First-principles data

formula  space group  system  theory  remark  result
Co  Fm3̄m  freestanding 0.4 nm (111) film, 2 monolayers  PBEsol  -  electronic density of states at the Fermi energy, N(E_F) 0.697 states/(eV atom)
OH-terminated amorphous InGaZnO₄ (6.9 OH nm⁻²)  -  Hf atom (in Cl2Hf; bonded to 2 Cl, and to 2 O of the surface) of the adsorbed product of the step O-H* + O-HfCl3* → (O)2HfCl2* + HCl (earlier: HfCl4 binds at O-H and loses Cl as HCl), surface coverage 0.86 nm⁻²  HSE06 ΔSCF on r²SCAN+rVV10 geometries  its lab check passed, but had no case like this; one small patch, and a learned potential made the glass; the surface is metastable, as it has a lower form; its calibration, in a metal, may not carry over; the product may have lower forms; less sure for a transition metal in a compound  E_B(Hf 4f7/2) (adsorbate-free surface E_vac = 0, calibrated to one experimental line) 20.91 eV
gas-phase reaction P(tBu)3 → P(tBu)2 + tBu  -  -  a collision-limit estimate on ωB97M-V//PBE0-D3(BJ)  not checked against measurements  log10 of the upper limit to the high-pressure-limit rate constant (s⁻¹) at 200 °C -3.2; log10 of the upper limit to the high-pressure-limit rate constant (s⁻¹) at 300 °C 1.1; log10 of the upper limit to the high-pressure-limit rate constant (s⁻¹) at 400 °C 4.1
amorphous InGaZnO_x (In/Ga/Zn molar ratio 5/1/6)  -  O atom (bonded to 1 In and 3 Zn; 3.41 Å from the defect) at interstitial H (charge -1; as H on metal; nearest metals In at 1.8 Å, Zn at 2.2 Å, Zn at 2.5 Å, Zn at 3.2 Å and In at 3.3 Å)  r2SCAN  not checked against measurements; a learned potential made the glass; usually not the lowest form at this charge; without the cell's charged background, about 0.2 eV higher per unit of positive charge; with the core hole its sign may differ  initial-state oxygen 1s core-electron binding energy minus its mean value in the film without defects 0.18 eV; change in the atom's initial-state O 1s binding energy on introducing the defect -0.24 eV
gas-phase dissociative electron attachment e⁻ + ZnEtI → ZnI + C2H5⁻  -  -  PBE0-D3(BJ)//ωB97X-D3(BJ)  not checked against measurements  0 K thermochemical threshold energy 3.07 eV
adsorbed Ni atom (Ni_ad) on free-standing monolayer 1T-ZrS₂  -  -  HSE06  a hybrid suits the metal reservoir poorly; not checked against measurements  formation energy for charge state q = 0, with μ_Ni from face-centered cubic Ni 0.20 eV
H-terminated Ge(100)-(2×1), one H per surface dimer atom  -  reaction PH3 → PH2* + H*, surface cell area 1.28 nm², p = 10 Pa  transition-state theory on r²SCAN+rVV10  this method missed its lab check on sticking probabilities  Arrhenius activation energy of the reaction from the adsorbed state at 250 °C 1.34 eV; log10 of the prefactor of the reaction from the adsorbed state in s⁻¹ at 250 °C 11.6; log10 of the rate constant from the adsorbed state in s⁻¹ at 250 °C -1.3; log10(k_−1/s⁻¹) for the reverse step at 250 °C 0.5; base-10 logarithm of the per-site forward rate in s⁻¹ at 250 °C, assuming no reverse reaction -9.8
α-GaN  -  native N interstitial next to substitutional Al on the Ga site (Nᵢ–Al(Ga)), charge -1, atom: N with 1 N at 1.49 Å, 2 Ga at 1.80 to 2.12 Å and 1 Al at 1.85 Å, part of the defect  r²SCAN ΔSCF  such values missed their lab check  N 1s core-level shift relative to the perfect crystal -1.09 eV; initial-state term of ΔE_B(N 1s) (defective minus perfect crystal) -1.51 eV; final-state contribution to the N 1s core-level shift relative to the perfect crystal 0.42 eV
anatase TiO₂ supercell of 8 formula units with 1 Y and 1 Ta substituting for Ti  -  space group P1, lowest-energy configuration sampled, fully relaxed at zero pressure, a ≤ b in the parent anatase frame, single domain, strain held fixed, 0 K  PBEsol  the same calculation in r2SCAN+rVV10 missed its lab check; the cell is polar, so this may be a frozen ferroelectric's response  smallest principal static dielectric constant ε_s,min 22.5; median eigenvalue of the static permittivity tensor ε_s 58.1; largest eigenvalue of the static dielectric tensor 60.3
SiO₂(101) surface (α-cristobalite) bearing 4.9 OH/nm² as single silanols  -  reaction O-MoCl3(OH)* + H2O → O-MoCl2(OH)2* + HCl (co-reactant's ligand exchange; following O-H* + MoCl5 → O-MoCl4* + HCl and then O-MoCl4* + H2O → O-MoCl3(OH)* + HCl; the grafted Mo is bonded to one O of the surface), 1.63 nm² supercell  rev-vdW-DF2//r²SCAN+rVV10  r2SCAN+rVV10 missed its lab check on barriers  energy barrier measured from the adsorbed state 0.82 eV; E_TS relative to separated reactants -0.16 eV; reverse activation barrier measured from the adsorbed final state 0.17 eV; max(E_j − E_i) over all states i and later states j of the reaction path, including the desorbed state 1.17 eV
oxygen vacancy near the a-HfO₂/a-InGaZn₄O₇ interface  -  1.8 Å into the amorphous HfO2 from interface 1, total charge 0, reaction: the O vacancy + H2 → 2 H on its cations  RPBE + transition-state theory with a kT/h prefactor  one path at one site in one model; may include a change elsewhere in the stack; not checked against measurements  log10(k_rev/s⁻¹) with zero-point energy correction at 125 °C -2.2; log10(k_rev/s⁻¹) with zero-point energy correction at 400 °C 4.2
2×1-reconstructed clean Si(001) surface at +1.5% biaxial in-plane strain  -  reaction SiHCl3(g) → SiHCl2* + Cl* (dissociative adsorption; the two halves go to the two atoms of one dimer) at whichever two nearby dimer atoms give the lowest path (bare Si and bare Si), 2.44 nm² supercell  rev-vdW-DF2//r²SCAN+rVV10  r2SCAN+rVV10 missed its lab check on barriers; a barrierless path may exist  energy barrier measured from the adsorbed state 0.14 eV; E_TS relative to separated reactants -0.25 eV; reverse activation barrier E_a(rev) 2.07 eV; overall energy barrier (largest rise from any state to a later one) 0.14 eV
4H-SiC  P63mc  vanadium (V, which isn't a vacancy) on Si's site, on the 2a site with 4 C neighbours at a mean 1.88 Å, with the pure elements as reservoirs  rev-vdW-DF2 with HSE06 band edges  not checked against measurements  formation energy (E_F = E_g/2) 2.35 eV; favoured charge state with the Fermi energy at the middle of the band gap 1 e
Ni(NO)/δ-Ni₂Si(100) (Ni-terminated, axes b < a < c)  -  -  r²SCAN+rVV10//rev-vdW-DF2  the same calculation in rev-vdW-DF2 missed its lab check  E_f (vs. Ni(s), NH₃(g), H₂O(g), H₂(g)) 2.35 eV
ZnMe2 adsorbed on bare cubic TaN(100), distorted  -  adsorbed as the whole molecule, 0.65 per square nanometre  rev-vdW-DF2  the same calculation in r2SCAN+rVV10 missed its lab check; the thin slab distorts; the surface is metastable, as it has a lower form  E_ad (negative values indicate attraction to the surface) -0.93 eV
formation of HI* and Zn* from ZnI* and H* on Cu(111)  -  -  harmonic transition-state theory on r²SCAN+rVV10//rev-vdW-DF2  the same calculation in rev-vdW-DF2 missed its lab check on barriers; a lower minimum lies just before the saddle; only an estimate, as no saddle converged  log₁₀(k_1/s⁻¹), forward step, per site with θ = 1 for each adsorbed reactant, T = 200 °C -4.3; log₁₀(k_1/s⁻¹), forward step, per site with θ = 1 for each adsorbed reactant, T = 300 °C -1.0; log₁₀(k_1/s⁻¹), forward step, per site with θ = 1 for each adsorbed reactant, T = 400 °C 1.3
RhSi  P2₁3  freestanding 0.81 nm (111) film, 12 atomic planes, top and bottom surfaces differ, upper one terminated by Rh and cut 0.81 Å above the nearest underlying Si plane  PBEsol on rescaled r²SCAN geometries  not checked against measurements  energy per atom relative to the bulk crystal at 0 K 0.433 eV per atom; excess energy normalized by the nominal surface area at 0 K 2.20 J/m2
VN(111)/Pca2_1-HfO₂(111)/VN(111) junction in short circuit with N termination of both electrodes  -  film thickness 6 cation planes, misfit strain taken up by rock-salt VN, sharp interfaces, no domain walls, P measured from cubic fluorite  LDA on r²SCAN+rVV10 geometries  the same calculation in r2SCAN+rVV10 missed its lab check; the electrode is strained by up to 7.3%; an electrode reconstructed; sensitive to the k-mesh; sensitive to spin; includes any change in the interface's bonding  n-type Schottky barrier for P away from the electrode relative to P toward it -0.19 eV
Rh  Fm3̄m  Pt replacing Rh at the peak of the γ-surface path for a 1/6[112̄] displacement on (111)  RPBE on r²SCAN geometries  not checked against measurements  E_seg at the site nearest the fault plane, negative for binding -0.051 eV
bare TiN(100)  -  reaction Hf(NEtMe)4 → Hf(NEtMe)3* + NEtMe* (dissociative adsorption), 1.16 nm² cell  rev-vdW-DF2//r²SCAN+rVV10  not checked against measurements  reaction energy ΔE, separated reactants → product -1.94 eV; best-site reaction energy, separated reactants to product (best of the sites found) -2.14 eV
gas-phase dissociation BCl(OiPr) → B(OiPr) + Cl  -  -  r²SCAN-D4//ωB97X-D3(BJ)  not checked against measurements  BDE(0 K) 3.54 eV
reaction SiHCl2* → SiCl2* + H* on Si-terminated ZrSi2(021) (axes c < a < b)  -  -  r²SCAN+rVV10//rev-vdW-DF2  the same calculation in rev-vdW-DF2 missed its lab check; the barrier may be too low, as DFT didn't follow the whole path  barrier height from the adsorbed reactant to the transition state 0.49 eV
M-phase (P21/c) ZrO₂ (1̄01) film with 5 layers of metal ions and vacuum on both sides  -  clean surface  r²SCAN+rVV10  not checked against measurements; the k-mesh can miss a band edge  EA (bulk band edge, mean of both faces) 2.78 eV
clean (110) facet of W  -  H2O adsorbed on a full inhibitor layer of 2,2,6,6-tetramethyl-3,5-heptanedione (enol) (bound by Hthd → C11H19O2* + ½ H2; 1.3 per nm²), surface cell area 1.48 nm²  transition-state theory on optB88-vdW//r²SCAN+rVV10  r2SCAN+rVV10 missed its lab check on layers' densities and losses  Arrhenius E_des for intact molecular desorption at 250 °C 0.47 eV; log10[k_des,mol (s⁻¹)] at 150 °C 10.0; log10[k_des,mol (s⁻¹)] at 250 °C 11.1; log10[k_des,mol (s⁻¹)] at 350 °C 11.8; log10[k_des,mol (s⁻¹)] at 450 °C 12.3
e + NbS → Nb+ + S- + e (ion-pair production, gas phase)  -  -  PBE0-D3(BJ)//ωB97X-D3(BJ)  not checked against measurements; an atom's spin-orbit lowering may be too small  0 K thermochemical threshold energy 10.08 eV
gas-phase dissociation AlHEt2 → AlEt2 + H  -  -  r²SCAN-D4//ωB97X-D3(BJ)  not checked against measurements  BDE(0 K) 3.43 eV
gas-phase reaction Ru(CO)4 → Ru(CO)3 + CO  -  -  PBE0-D3(BJ)  this method missed its lab check  BDE at 298 K 174.2 kJ/mol; reaction entropy at 298 K and 1 bar 155 J/(mol K)
reaction iPr-amd* → CH3CH(CH3)NCCH3* + CH3CH(CH3)N* on Si-terminated CoSi2(111)  -  iPr-amd: N,N'-diisopropylacetamidinate  rev-vdW-DF2  -  breaking C-N bond distance at the TS 1.86 Å; magnitude of the imaginary vibrational wavenumber at the saddle point, slab kept rigid 290 1/cm; net atomic Bader charges summed over the adsorbate in the transition state -1.64 e; ZPE correction to the forward barrier -0.10 eV
additional cobalt atom in an amorphous SiOCN matrix containing 11% hydrogen  -  q = 0 e, averaged over the simulation cells  r2SCAN  the glass is a bond-switching model  Bader net charge q_B of Co at the initial site of the migration path 0.23 e; total magnetic moment in the initial state of migration 1 Bohr magnetons; shortest interatomic distance to Co in the initial state of migration 1.92 Å; deformation energy of the glass, initial site of the hop 2.14 eV
the gas-phase dissociation Nb(NtBu)(NEt2)2⁻ → Nb(NtBu)(NEt2)⁻ + NEt2  -  -  ωB97M-V//ωB97X-D3(BJ)  not checked against measurements; a ground state's spin is unsure; spin-contaminated  dissociation energy (T = 0 K) 3.64 eV
clean (0001) facet of Ru  -  aniline adsorbed, surface cell area 1.01 nm²  r²SCAN+rVV10  -  difference in cell dipole moment, after minus before adsorption (positive if its positive end points outward) 0.85 e Å; change in work function upon adsorption -1.56 eV; ZPVE contribution to the adsorption energy -0.03 eV; adsorption entropy from harmonic vibrational frequencies at 250 °C and 1 bar -208 J/(mol K)
wurtzite AlN  P6₃mc  substitutional Ge on the N site (Ge(N)), charge +1, spin 1, about Cs symmetry, nucleus: Ge with 4 Al at 2.28 to 2.42 Å, part of the defect and with the most spin  DD-PBE0 on HSE06 geometries  the isotropic part lacks core polarization  ⁷³Ge isotropic HF parameter a 11.9 MHz; b(⁷³Ge) (hyperfine tensor with A∥ = a + 2b) 16.4 MHz